First-principles data

| Compound | System | Functional | Remark | Result |
|---|---|---|---|---|
| the (21-32) twin boundary in hcp Re | - | RPBE | not checked against measurements | work of separation, W_sep 5.13 J m-2 |
| WC-type WC (42-61) twin boundary | - | RPBE | not checked against measurements; a lower structure may exist; may not be converged | work of separation, W_sep 3.47 J m-2 |
| the Σ19 (331)[1-10] symmetric tilt grain boundary in rock-salt MgO | - | PBEsol | not checked against measurements | work of separation, W_sep 2.15 J m-2 |
| Σ3 [1-10] (11-1)/(-1-15) asymmetrical tilt grain boundary in bcc niobium | - | r2SCAN | not checked against measurements; the work of separation may be too high | work of separation, W_sep 4.59 J m-2 |
| Σ5 (001) twist grain boundary in diamond-cubic Ge | - | r2SCAN | not checked against measurements | work of separation, W_sep 1.61 J m-2 |
| fcc Rh(111)/Rh(111) interface with 12.4 × 10¹⁴ C atoms/cm² between the two sides | listed from the bottom up, close-packed rows parallel, the two leads twinned | RPBE | the same calculation in r2SCAN missed its lab check; an idealized interface; a lower structure may exist | W_sep (weakest cleavage plane) 2.87 J m-2 |
| the bcc Mo(110) / 7.1 F atoms per nm² / bcc Mo(110) junction | listed from the bottom up, close-packed rows parallel | RPBE | the same calculation in r2SCAN missed its lab check; an idealized interface | W_sep (weakest cleavage plane) 1.62 J m-2 |
| (201) twin plane in monoclinic HfO₂ | - | PBEsol | not checked against measurements; the cut leaves faces that lie above the crystal's plain ones | work of separation, W_sep 2.55 J m-2 |
| (323) twin interface in C11b-type MoSi₂ | - | r2SCAN | not checked against measurements | work of separation, W_sep 3.33 J m-2 |
| Σ5 (001) twist grain boundary in rock-salt TaC | - | RPBE | not checked against measurements | work of separation, W_sep 0.53 J m-2 |
| (111)-oriented CoSi₂–C–CoSi₂ sandwich with Si-terminated CaF2-structure leads and 8.2 interlayer atoms per nm² | listed from the bottom up, close-packed rows parallel, the two leads aligned | RPBE | the same calculation in r2SCAN missed its lab check; an idealized interface | W_sep (weakest cleavage plane) 2.11 J m-2 |
| symmetric (102)[010] tilt boundary of a rutile TiO₂ bicrystal | - | HSE06 | not checked against measurements; may depend on the cell's size | work of separation, W_sep 1.59 J m-2 |